{"formula": "InAl3O6", "sg": "R32", "case": "ordered R3 structure with 38% unlike-atom pairs", "xc": "PBE", "remark": "doubtful: it includes the strain energy of another functional's geometry", "total energy with respect to the R3 configuration with 50% unlike-atom pairs [meV/atom]": 2.955}
{"formula": "LaY3O6", "sg": "R32", "case": "ordered R3 structure with 38% unlike-atom pairs", "xc": "PBE", "remark": "doubtful: it includes the strain energy of another functional's geometry", "total energy with respect to the R3 configuration with 50% unlike-atom pairs [meV/atom]": 3.835}
{"formula": "In3AlO6", "sg": "R32", "case": "ordered R3 structure with 38% unlike-atom pairs", "xc": "PBEsol", "total energy with respect to the R3 configuration with 50% unlike-atom pairs [meV/atom]": 3.914}
{"formula": "Sc3BiO6", "sg": "R32", "case": "R3 order with 38% unlike pairs", "xc": "PBE", "remark": "doubtful: it includes the strain energy of another functional's geometry", "total energy with respect to the R3 configuration with 50% unlike-atom pairs [meV/atom]": 5.079}
{"formula": "SnSb2O6", "sg": "R3", "case": "ordered R3 structure with 35% unlike-atom pairs", "xc": "LDA", "remark": "doubtful: it includes the strain energy of another functional's geometry", "total energy with respect to the R3 configuration with 50% unlike-atom pairs [meV/atom]": 4.303}